Simulation summary

PET-OMAD-S+D3(BJ) (machine-learned potential) gives Sr2TaNbF14 in Pm (under biaxial strain of +1.5% in the (001) plane, other dimensions fixed) an energy relative to the unstrained structure of 2.264 meV per atom and a mean in-plane stress σ∥ (positive = tensile) of 1.782 GPa. mBEEF predicts that PtCd5 in Cmmm (keeping the PtAu5 lattice) has an electronic DOS in a window of about ±0.2 eV centered on the Fermi energy of 0.223 states/eV per atom. HSE06 gives Pd3Ni3Ge2Si in P-62m (remark: doubtful: it includes the strain energy of another functional's geometry) a formation energy of -0.63 eV/atom. PBEsol gives Cd2HgZnS4 in R3m a lattice parameter a of 4.037 angstrom, a unit-cell edge length c of 39.84 angstrom, a mass per unit volume of 5.485 g/cm^3 and an average nearest-neighbour interatomic distance of 2.447 angstrom.